Ta6S6AsSe5 (space group Cm), close pair by PBE+D3(BJ) => shortest distance between the two As atoms 2.719 Å